Crystal; Symmetry; System; Functional; Remark; Result
a single Ru adatom on Cu(100) with a quarter monolayer of S; -; -; r2SCAN+rVV10; "functionals disagree on its spin; the added element's arrangement is assumed"; "nearest-neighbour distance to Cu at the saddle point for the most facile hop 2.41 Å; height above the topmost atom of the clean surface at the saddle point of the lowest-barrier hop 0.39 Å; QTAIM (Bader) charge at the saddle point of the lowest-barrier hop 0.39 e; abs(m_s) of the adatom from Hirshfeld partitioning, saddle point of the lowest-barrier hop 2.50 μB"
low-density non-crystalline InGaZnO4 (mass density 4.75 g/cm³); -; "Zn atom (bonded to 4 O; 2.80 Å from the defect) at an O vacancy (charge +2; the missing O was bonded to 2 In and 1 Ga; nearest metals Ga at 2.0 Å, In at 2.4 Å, Zn at 2.8 Å, Ga at 2.8 Å and In at 2.8 Å)"; r²SCAN; "such values missed their lab check; a learned potential made the glass; includes a lasting rearrangement of the glass"; "⁶⁷Zn quadrupolar coupling constant C_Q 33.0 MHz; EFG asymmetry parameter η 0.29"
(0001)-oriented β-Si3N4 covered by OH and NH species at respective areal densities of 6.0 and 6.0 per nm²; -; etch step (*N)2(*NH)SiF + HF(g) → (*N)2SiF2···*NH2 (HF adding across the Si-N back bond (to *NH)), 1.50 nm² slab model; rev-vdW-DF2//r2SCAN+rVV10; "r2SCAN+rVV10 missed its lab check on barriers; the surface is metastable, as it has a lower form"; "energy barrier from the adsorbed reactants to the transition state 1.07 eV; relative TS energy (separated reactants = 0) 0.69 eV; activation energy of the reverse reaction 0.38 eV"
amorphous SiBCN with 8% H (modelled as Si28B24N54C8H10); -; reaction Si-N + H2 → Si-H + H-N of one molecule with one Si-N bond, at one 1.74 Å bond picked as typical, with the attacked Si bonded to 4 N, and the leaving N to 1 B and 2 Si at angles of 116° and 121° to the bond, with the molecule beside it, before it reacts; r2SCAN+rVV10; "the glass is a bond-switching model; other bonds change too"; "separation between the Si under attack and the departing N 1.74 Å; internuclear distance r between the target silicon and the molecule's hydrogen atom that attacks it 2.52 Å; interatomic distance between the reacting molecule's attacking H and the migrating H 0.75 Å; distance between the leaving-group nitrogen and the transferring hydrogen 3.26 Å"
TiSi2; Cmcm, No. 63; randomly located oxygen interstitial defects (O_i), concentration of 12.1 per 100 host sites; r2SCAN on PBEsol geometries; a cell changed shape, which a film might not allow; Fermi-level DOS per atom 0.36 states/(eV atom)
gaseous ZrCpCl2⁻; -; triplet, anion of: dichloro(cyclopentadienyl)zirconium; ωB97X-D3(BJ); a ground state's spin is unsure; zero-point energy 2.313 eV
the reaction CH3N(CH)CH2* → CH3N(C)CH2* + H* on Ir(111); -; -; r2SCAN+rVV10//rev-vdW-DF2; not checked against measurements; ΔE_r (each adsorbed species calculated separately) -0.03 eV
one Co atom on suspended single-layer 1H-MoSe2 with one O substituting for Se on the upper side; -; adsorption site on approach from below; r2SCAN+rVV10; -; "q_Bader(Co) 0.40 e; Hirshfeld spin population of Co, N↑ − N↓ 1.30 μB; total magnetisation 1 μB; shortest Co-Se distance 2.21 Å; shortest Co-Mo distance 2.58 Å"
Zn:ZrO2 in the antipolar Pbca phase, 9.38 cation% Zn, with compensating V_O on 4.69% of O sites; -; zero stress, one Zr29Zn3O61 special quasirandom structure (SQS); HSE06 on r2SCAN+rVV10 geometries; not checked against measurements; energy referenced to the polar Pca21 structure -12.4 meV per formula unit
5-layer stack of WSe2 in AbA BcB CbC AcA CbC stacking; -; stacking sequence read from the bottom up, capital letters denote anions; LDA; "not checked against measurements; the LDA lacks long-range dispersion"; interlayer adhesion energy per interface 12.69 meV Å⁻²
amorphous 1:4:1 indium-gallium-zinc oxide; -; Ga atom (bonded to 4 O at 1.80 to 2.00 Å), melt-quench model no. 2, without defects; HSE06 on r2SCAN geometries; "such values missed their lab check; a learned potential made the glass; the sign means little, as η is near 1"; ⁷¹Ga quadrupolar coupling constant C_Q -26.3 MHz
free pair of neutral oxygen and iodine atoms; -; ΔE = E_pair − ΣE_atom, lowest electronic state identified; scalar-relativistic Hartree-Fock; not checked against measurements; "interaction energy at a separation of 0.5 Å 863.1 eV; interaction energy at a separation of 0.6 Å 490.5 eV; interaction energy at a separation of 0.7 Å 296.8 eV; interaction energy at a separation of 0.8 Å 188.3 eV; interaction energy at a separation of 0.9 Å 121.0 eV; interaction energy at a separation of 1 Å 74.43 eV"